DFT results

a single Cu adatom on bare AlN(10-10) / transition-state theory on HSE06//r²SCAN+rVV10 with r²SCAN+rVV10's prefactor (remark: the same calculation in r2SCAN+rVV10 missed its lab check on barriers) / adatom hop rate per path along the second-easiest diffusion direction at 25 °C 5.5e-08 s⁻¹ / adatom hop rate per path along the second-easiest diffusion direction at 100 °C 0.00061 s⁻¹ / adatom hop rate per path along the second-easiest diffusion direction at 250 °C 25 s⁻¹ / adatom hop rate per path along the second-easiest diffusion direction at 400 °C 8900 s⁻¹
Ir monomer on Mo(211) / transition-state theory on r²SCAN+rVV10 (remark: this method missed its lab check on barriers; the program warned about an electronic state; the slab's magnetism may be an artefact) / adatom hop rate per path along the second-easiest diffusion direction at 25 °C 9.8e-18 s⁻¹ / adatom hop rate per path along the second-easiest diffusion direction at 100 °C 6.9e-12 s⁻¹ / adatom hop rate per path along the second-easiest diffusion direction at 250 °C 3.2e-05 s⁻¹ / adatom hop rate per path along the second-easiest diffusion direction at 400 °C 0.16 s⁻¹
a single Ti adatom on bare GaN(10-10) / transition-state theory on PBEsol with r²SCAN+rVV10's prefactor (remark: the same calculation in r2SCAN+rVV10 missed its lab check on barriers; the adatom is metastable, as it's lower once it enters or rearranges the surface) / adatom hop rate per path along the second-easiest diffusion direction at 25 °C 1.4e-40 s⁻¹ / adatom hop rate per path along the second-easiest diffusion direction at 100 °C 6.9e-30 s⁻¹ / adatom hop rate per path along the second-easiest diffusion direction at 250 °C 1.1e-17 s⁻¹ / adatom hop rate per path along the second-easiest diffusion direction at 400 °C 6.6e-11 s⁻¹
a single Ir adatom on Cu(110) under 3% of biaxial compression / transition-state theory on PBEsol with r²SCAN+rVV10's prefactor (remark: not checked against measurements; the adatom is metastable, as it's lower once it enters or rearranges the surface; the adatom is partly embedded, or the surface buckles under it) / adatom hop rate per path along the second-easiest diffusion direction at 25 °C 8.7e-36 s⁻¹ / adatom hop rate per path along the second-easiest diffusion direction at 100 °C 3.4e-26 s⁻¹ / adatom hop rate per path along the second-easiest diffusion direction at 250 °C 3e-15 s⁻¹ / adatom hop rate per path along the second-easiest diffusion direction at 400 °C 3.5e-09 s⁻¹
isolated Au atom on 2×1-reconstructed Si(100) with each dimer atom capped by one Cl / transition-state theory on PBEsol with r²SCAN+rVV10's prefactor (remark: the same calculation in r2SCAN+rVV10 missed its lab check on barriers; it lies within the top layers, so is no ordinary adatom) / adatom hop rate per path along the second-easiest diffusion direction at 25 °C 0.0011 s⁻¹ / adatom hop rate per path along the second-easiest diffusion direction at 100 °C 0.92 s⁻¹ / adatom hop rate per path along the second-easiest diffusion direction at 250 °C 1900 s⁻¹ / adatom hop rate per path along the second-easiest diffusion direction at 400 °C 130000 s⁻¹
In adatom on bare InAs(110) / transition-state theory on rev-vdW-DF2 with r²SCAN+rVV10's prefactor (remark: the same calculation in r2SCAN+rVV10 missed its lab check on barriers) / adatom hop rate per path along the second-easiest diffusion direction at 25 °C 3300 s⁻¹ / adatom hop rate per path along the second-easiest diffusion direction at 100 °C 180000 s⁻¹ / adatom hop rate per path along the second-easiest diffusion direction at 250 °C 1.8e+07 s⁻¹ / adatom hop rate per path along the second-easiest diffusion direction at 400 °C 2.2e+08 s⁻¹
single chlorine adatom on the bare NiSi(010) surface indexed in the Pnma setting with b as the smallest lattice parameter / transition-state theory on RPBE with r²SCAN+rVV10's prefactor (remark: the same calculation in r2SCAN+rVV10 missed its lab check on barriers; probably depends on the cell's size; the thin slab distorts; the surface is metastable, as it has a lower form) / adatom hop rate per path along the second-easiest diffusion direction at 25 °C 0.00015 s⁻¹ / adatom hop rate per path along the second-easiest diffusion direction at 100 °C 0.26 s⁻¹ / adatom hop rate per path along the second-easiest diffusion direction at 250 °C 1300 s⁻¹ / adatom hop rate per path along the second-easiest diffusion direction at 400 °C 150000 s⁻¹
single Ge adatom on bare Ge(100), with buckled dimers (p(2×2)) / transition-state theory on rev-vdW-DF2 (remark: the same calculation in r2SCAN+rVV10 missed its lab check on barriers; the prefactor is assumed, and may be tenfold off) / adatom hop rate per path along the second-easiest diffusion direction at 25 °C 0.12 s⁻¹ / adatom hop rate per path along the second-easiest diffusion direction at 100 °C 87 s⁻¹ / adatom hop rate per path along the second-easiest diffusion direction at 250 °C 170000 s⁻¹ / adatom hop rate per path along the second-easiest diffusion direction at 400 °C 1.2e+07 s⁻¹